DFT results

InSb, +2% [110] uniaxial strain, lateral dimensions fixed | r2SCAN | average nearest-neighbor distance ⟨dNN⟩ 2.851 Å | distance from indium to the closest atom in its first coordination shell 2.851 Å | longest In bond length in the first coordination shell 2.865 Å
tetragonal Zn2GeO4 (space group I-42m, No. 121), same cell size and shape as Zn2SiO4 | r2SCAN | average nearest-neighbor distance ⟨dNN⟩ 1.804 Å | ⟨dNN⟩ (Ge site, 4-fold coordination) 1.748 Å
orthorhombic Cs3VO4 (space group Imm2, No. 44), same cell size and shape as Tl3VO4 | r2SCAN | average nearest-neighbor distance ⟨dNN⟩ 2.083 Å | average distance from the Cs site to its first coordination shell 2.827 Å
rhombohedral NiB4 (space group R-3m, No. 166), +2% biaxial strain in (0001), no Poisson relaxation | r2SCAN | average nearest-neighbor distance ⟨dNN⟩ 1.762 Å | distance from boron to the closest atom in its first coordination shell 1.688 Å | longest B bond length in the first coordination shell 2.109 Å